{"formula": "Rb2GeF6", "sg": "P-3m1", "xc": "DFT-r2SCAN", "formation energy per atom [eV atom⁻¹]": -3.00}
{"formula": "magnesium germanium phosphide (MgGeP2)", "sg": "No. 122", "case": "(110) surface plane", "xc": "the study of adsorption in HSE06+D4 (starting from r2SCAN's structures)", "HSE06+D4 adsorption energy of oxygen [eV]": -0.22, "HSE06+D4 adsorption energy of sulfur [eV]": -0.77, "oxygen adsorption energy minus sulfur adsorption energy using HSE06 with the D4 dispersion correction [eV]": 0.559}
{"formula": "Cu8MoS8Se4Sn3", "sg": "No. 8", "xc": "r2SCANh", "calculated E_gap [eV]": 1.02}
{"formula": "GeO4Si", "sg": "No. 152", "xc": "DFT-r2SCAN", "r2SCAN high-frequency relative permittivity": 2.65}